DFT results

Task: estimate the DFT (r2SCAN) result for Al1 I3 Na2 [Immm, #71].
Answer: atomic volume 35.0 A^3/atom